DFT results

Within r2SCAN+rVV10, HNEt2 adsorbed on α-cristobalite SiO2(101) with 2.4 OSiMe3 and 2.4 OH per nm² (not dissociated, surface concentration 0.61E14 cm-2) (remark: distant slab atoms move, so it may depend on the cell's size; one of several forms of this termination) is found to have a Bader charge on the adsorbate (net, positive for electron loss) of 0.06 e and a vacuum energy level shift on adsorption of -0.33 eV.
the gas-phase dissociation Ru(C6H6) → Ru + C6H6 was studied in B2GP-PLYP-D3(BJ)//ωB97X-D3(BJ) (remark: not checked against measurements; an atom's spin-orbit lowering may be too small), where its BDE at 0 K equals 2.09 eV.
Ethanol adsorbed on hydroxylated m-ZrO2(-111) surface (4.5 bridging OH/nm²) (supercell area of 1.33 nm²) was studied in ωB97M-V//r2SCAN+rVV10 (remark: not checked against measurements; includes a rearrangement of the surface), where its E_ads of the molecule (negative = bound) equals -1.35 eV.
Within ωB97M-V//ωB97X-D3(BJ), the gas-phase dissociative ionization e⁻ + SnH2Cl2 → SnH2Cl + Cl⁺ + 2 e⁻ (remark: not checked against measurements) is found to have a thermodynamic energy threshold E_thr at 0 K of 16.88 eV.
the fcc Cu(111) / 4 atomic planes of Mo2N (fcc metal with ordered N in half of its octahedral holes)(001) / fcc Cu(111) junction (bottom-up layer order, 10:3:10 surface meshes in the common cell, largest strain 2%, in-plane misorientation of close-packed rows 14° between layers 1 and 2 and 14° between layers 2 and 3, twinned electrodes) was studied in DFT-r2SCAN (remark: an idealized interface), where its σ_Bader(Cu, bottom) equals -1.0 e/nm², its areal Bader charge density of the Mo2N equals 2.0 e/nm² and its net charge per unit area of the top Cu from Bader analysis equals -1.0 e/nm².
Within scalar-relativistic ωB97M-V, a pair of neutral Fe and Pb atoms in vacuum (lowest unrestricted SCF solution located) (remark: unlike r2SCAN's) is found to have a Nα − Nβ at R = 0.4 Å of 0.00.
Within DFT-r2SCAN, an O atom (bonded to 2 In, 1 Ga and 1 Zn at 1.88 to 2.33 Å) in amorphous 2:2:1 indium-gallium-zinc oxide (defect-free, melt-quenched sample 3) (remark: such values missed their lab check; a learned potential made the glass; the sign means little, as η is near 1) is found to have a ¹⁷O quadrupole coupling constant (C_Q) of 1.93 MHz and a ηQ of 0.96.
Within DFT-r2SCAN, a Ga vacancy with added 3 H near the interface of amorphous HfO2 on amorphous InGa3Zn2O8 (3.0 Å into the amorphous InGa3Zn2O8 from interface 1) (remark: one site in one model; includes a wider rearrangement of the stack; not checked against measurements) is found to have an E_reaction (passivation, H2 reservoir) at EF = E_midgap of amorphous InGa3Zn2O8, negative for exothermic of -5.44 eV.